DFT results

crystal	space group	case	functional	remark	result
NiPt2Zn	P4/mmm, no. 123	Mn_Ni, 1 in 8	PBEsol	doubtful	cell parameter a 3.895 Å; unit-cell edge length c 3.541 Å; mean distance between the dopant and its 12 nearest neighbours 2.689 Å; ΔV/V (per-atom volumes) 0.717 %
AsO3Sc	R3m, no. 160	-	HSE06	-	cell parameter a 5.733 Å; unit-cell edge length c 7.673 Å; mass density 3.829 g/cm^3; mean NN distance 1.843 Å; average bond length from As to its 3 closest atoms 1.798 Å
CdO4SiZn	Cm, no. 8	-	PBEsol	-	cell parameter a 10.41 Å; b-axis lattice constant 5.661 Å; unit-cell edge length c 6.194 Å
Ca2Cl2Te	P-3m1, no. 164	-	r2SCAN	-	cell parameter a 4.488 Å; mass density 3.277 g/cm^3; mean NN distance 2.889 Å; shortest interatomic distance 2.810 Å
Rh2Sr3Zn	R-3c, no. 167	-	r2SCAN	-	cell parameter a 8.785 Å; unit-cell edge length c 14.90 Å
Ba11Sr3	C2/m	Ca substituting for Sr (12-fold site), 1 in 6	r2SCAN	-	cell parameter a 22.20 Å; b-axis lattice constant 18.84 Å; unit-cell edge length c 4.385 Å; mean distance between the dopant and its 12 nearest neighbours 4.377 Å; ΔV/V (per-atom volumes) -1.208 %
Al4Ga4NP7	P1, no. 1	In_Ga (site 1 of 4), 1 in 8	r2SCAN	-	cell parameter a 3.814 Å; b-axis lattice constant 6.573 Å; unit-cell edge length c 12.59 Å; mean distance between the dopant and its 4 nearest neighbours 2.483 Å; ΔV/V (per-atom volumes) 1.683 %
Ba3Cu2Mg2Sb4	P-3m1, no. 164	Sr_Ba (12-fold site), 1 in 12	r2SCAN	-	cell parameter a 4.675 Å; unit-cell edge length c 17.67 Å; mean distance between the dopant and its 12 nearest neighbours 3.542 Å; ΔV/V (per-atom volumes) -0.715 %
2H-barium nickelate	P63/mmc, no. 194	Cu_Ni, 1 in 6	r2SCAN	-	cell parameter a 5.653 Å; unit-cell edge length c 4.801 Å; mean distance between the dopant and its 6 nearest neighbours 1.929 Å; ΔV/V (per-atom volumes) 0.508 %
Ba3O9Ru2Zr	P63/mmc, no. 194	Mn_Ru, 1 in 4	r2SCAN	-	cell parameter a 5.787 Å; unit-cell edge length c 14.27 Å; mean distance between the dopant and its 6 nearest neighbours 1.925 Å; ΔV/V (per-atom volumes) -0.512 %
Fe4GaGe3	R3	Si substituting for Ge, 1 in 12	PBEsol	-	cell parameter a 6.468 Å; unit-cell edge length c 8.048 Å; mean distance between the dopant and its 13 nearest neighbours 2.617 Å; ΔV/V (per-atom volumes) -0.705 %
BrCuI3In	P1, no. 1	Se_I (site 3 of 3), 1 in 15	HSE06	-	cell parameter a 6.458 Å; b-axis lattice constant 6.597 Å; unit-cell edge length c 7.300 Å; mean distance between the dopant and its 2 nearest neighbours 2.416 Å; ΔV/V (per-atom volumes) -1.321 %
As2Au4Ba	C2/m, no. 12	-	r2SCAN	-	cell parameter a 9.083 Å; b-axis lattice constant 6.744 Å; unit-cell edge length c 6.414 Å; mass density 10.31 g/cm^3; mean NN distance 2.623 Å; interaxial angle β in the conventional cell 118.2 degrees
Mo2Al	P-3m1	-	r2SCAN	-	cell parameter a 4.421 Å; unit-cell edge length c 2.716 Å
Ir2NiSc3	P-3m1, no. 164	Co_Ir (site 2 of 3), 1 in 12	r2SCAN	-	cell parameter a 4.514 Å; unit-cell edge length c 11.04 Å; mean distance between the dopant and its 8 nearest neighbours 2.747 Å; ΔV/V (per-atom volumes) -0.508 %
CsN4RbV2	F-43m, no. 216	-	HSE06	-	cell parameter a 8.241 Å; mass density 4.466 g/cm^3; mean NN distance 2.192 Å; average bond length from V to its 4 closest atoms 1.784 Å
BaInPtZn	R3m, no. 160	Fe_Pt, 1 in 8	r2SCAN	-	cell parameter a 4.511 Å; unit-cell edge length c 18.17 Å; mean distance between the dopant and its 6 nearest neighbours 2.678 Å; ΔV/V (per-atom volumes) 0.213 %
ErPdCu4	F-43m	Li substituting for Pd, 1 in 4	PBEsol	-	cell parameter a 6.970 Å; mean distance between the dopant and its 16 nearest neighbours 2.927 Å; ΔV/V (per-atom volumes) 0.682 %
Au3In2Bi2	C2/m	-	r2SCAN	-	cell parameter a 14.60 Å; b-axis lattice constant 4.185 Å; unit-cell edge length c 5.800 Å; mass density 11.62 g/cm^3; mean NN distance 2.840 Å; interaxial angle β in the conventional cell 92.51 degrees
B2 ruthenium aluminide	-	Mn_Al, 1 in 16	r2SCAN	-	cell parameter a 2.982 Å; mean distance between the dopant and its 8 nearest neighbours 2.566 Å; ΔV/V (per-atom volumes) -0.064 %
CCrFe2Sn	P4/mmm, no. 123	Mn_Cr, 25% Mn	PBEsol	-	cell parameter a 3.828 Å; unit-cell edge length c 3.856 Å; mean distance between the dopant and its 2 nearest neighbours 1.920 Å; ΔV/V (per-atom volumes) -0.396 %
Ag3Al5	P2/m, no. 10	-	r2SCAN	-	cell parameter a 6.651 Å; b-axis lattice constant 2.988 Å; unit-cell edge length c 6.945 Å
CsSrCl3	P4/mbm	-	HSE06	-	cell parameter a 7.910 Å; unit-cell edge length c 5.765 Å
Cu3FeO6	Cmmm, no. 65	F_O (4-fold site), 1 in 18	r2SCAN	not the ground state	cell parameter a 7.184 Å; b-axis lattice constant 9.606 Å; unit-cell edge length c 2.917 Å; mean distance between the dopant and its 2 nearest neighbours 1.994 Å; ΔV/V (per-atom volumes) 0.838 %